Computed values

crystal, symmetry, system, method, work of adhesion to Ti(0001) by r2SCAN [J/m²], wetting ratio with Ti(0001) by r2SCAN
La3Ni2B2N3, "I4/mmm, No. 139", "partner: Ti(0001), face: (0 0 1)", DFT-r2SCAN, 2.16, 0.489